Calculated properties

Formula	Symmetry	Case	lab value	Theory	Remark	Result
mitrofanovite Pt$_{3}$Te$_{4}$	-	-	-	the Boltzmann equation for a metal (r²SCAN, scaled by Ziman's formula, with PBEsol's spin-orbit correction)	-	phonon-limited resistivity at 77 K from the Ziman formula (r2SCAN, including any spin-orbit correction) 4.60 μΩ·cm
Ca$_{2}$YAu$_{3}$ intermetallic	Cmmm	-	-	the Boltzmann equation for a metal (r²SCAN, scaled by Ziman's formula, with PBEsol's spin-orbit correction)	-	phonon-limited resistivity at 77 K from the Ziman formula (r2SCAN, including any spin-orbit correction) 4.54 μΩ·cm
lead tin sulfide (PbSnS$_{2}$)	P2$_{1}$/m	-	-	r²SCAN+rVV10	-	net magnetic moment μ 0.0 μ_B/atom
YAu$_{3}$Ga$_{2}$ intermetallic	Pnma	-	-	Meep, on r²SCAN	-	WGP ER (λ = 365 nm) 28.7 dB; transmission of the wire grid at 365 nm 68 %
magnesium tin phosphide (MgSnP$_{2}$)	I-42d	-	-	r²SCAN+rVV10	-	r2SCAN-BTE phonon thermal conductivity at 300 K, maximised over all directions 20.31 W/(m·K)
SrLu2Se4	Pnma	-	density = 6.74 g/cm³ (CaFe2O4 type, X-ray density)	r²SCAN+rVV10	-	ρ 6.76 g cm⁻³; energy above the convex hull of competing phases -36 meV/atom; cohesive energy (E$_{coh}$) 5.33 eV atom⁻¹
ZB indium phosphide	-	(110) face	surface energy = 0.86 J/m² (single crystal, (110) face, indentation bend fracture)	DFT (r2SCAN)	-	surface energy per unit area 0.7 J/m^2
hafnium niobium boride (Hf$_{3}$Nb$_{2}$B$_{6}$)	Cmmm	-	-	DFT (r2SCAN)	-	shear modulus μ 202 GPa; Young's modulus of elasticity 473 GPa
ZnAlAsSe	Pmn2$_{1}$	-	-	hybrid DFT (HSE06)	-	ΔE$_{f}$ -0.7 eV atom⁻¹
Ca2LaAgF8	I4/mmm	-	-	r²SCAN+rVV10	-	lowest zone-center optical phonon frequency 96 cm-1; highest zone-centre phonon wavenumber with the longitudinal-optical (LO) correction 449 cm-1
Y$_{2}$SiTe	R-3m	-	-	DFT (r2SCAN)	-	cell volume per atom 28 A^3/atom
cubic barium stannate	-	-	-	a fit to the RPA's screening (on r²SCAN's bands)	-	inverse screening radius 1.44 Å⁻¹
bismuth aluminum oxide (Bi$_{2}$Al$_{4}$O$_{9}$)	Pbam	-	-	DFT (r2SCAN)	-	r2SCAN-BTE κ$_{l}$ ∥ a at 300 K 7.89 W/(m·K); component of the lattice thermal conductivity tensor along b at 300 K (DFT-r2SCAN, BTE) 9.21 W/(m·K); lattice contribution to the c-axis thermal conductivity at 300 K from Boltzmann transport theory at the r2SCAN level 9.48 W/(m·K); MFP below which phonons contribute 50% of κ$_{lat}$ at 300 K (r²SCAN, BTE) 109.5 nm; average LTC at 300 K excluding isotope scattering, from r2SCAN Boltzmann transport calculations 8.89 W/(m·K); relative weight of four-phonon processes in the scattering of heat-conducting phonons at 300 K (r2SCAN Boltzmann transport) 4.2 %
Hf2Zr2AuC3	P63/mmc	-	-	DFT (r2SCAN)	-	cell volume per atom 15 A^3/atom
mercury tungsten oxide (Hg$_{3}$WO$_{6}$)	P-1	-	-	r²SCAN+rVV10	-	shear modulus μ 21 GPa; Young's modulus of elasticity 56 GPa
La$_{2}$Mn$_{2}$Co$_{15}$ intermetallic	R-3m	(10-11) face	-	DFT (r2SCAN)	-	work function Φ 3.3 eV
iron aluminum germanide (FeAl$_{6}$Ge$_{2}$)	P-62m	-	-	DFT (r2SCAN)	the magnetic order is undecided	net magnetic moment μ 0.0 μ_B/atom
strontium yttrium aluminum oxide (Sr$_{6}$Y$_{2}$Al$_{4}$O$_{15}$)	C2	-	-	r²SCAN+rVV10	-	net magnetic moment μ 0.0 μ_B/atom
hafnium zirconium nitride (HfZr$_{3}$N$_{2}$)	P-3m1	-	-	DFT (r2SCAN)	-	cell volume per atom 16 A^3/atom
Sc$_{3}$Mg$_{2}$Pd$_{3}$ intermetallic	P6$_{3}$/mcm	(10-12) face	-	DFT (r2SCAN)	-	work function Φ 3.6 eV
Cu2GaAlTe4	I-4	-	-	HSE06+D3	-	net magnetic moment μ 0.0 μ_B/atom
Ba$_{3}$BiBO$_{3}$	P6$_{3}$/mmc	-	-	r²SCAN's bands fitted to HSE06's (with spin-orbit coupling)	-	SOC-included HSE06 gap of the input bands 1.92 eV
strontium aluminum silicide (Sr$_{5}$Al$_{5}$Si)	P-6m2	-	-	DFT (r2SCAN)	-	r2SCAN resistivity of a square wire of width 8 nm at 300 K, including any spin-orbit correction 94.7 μΩ·cm; Drude scattering time τ at 300 K 11.8 fs; phonon-limited resistivity at 77 K from the Ziman formula (r2SCAN, including any spin-orbit correction) 10.38 μΩ·cm; r2SCAN plasma frequency 2.47 eV; r2SCAN phonon-limited temperature coefficient of resistivity α at 300 K with any correction for spin-orbit coupling 0.366 % per K; resistivity anisotropy ρ$_{max}$/ρ$_{min}$ (r2SCAN, with any spin-orbit correction) 1.24
In3GaBi4	P-43m	(100) surface	-	r²SCAN+rVV10	-	surface energy per unit area 0.5 J/m^2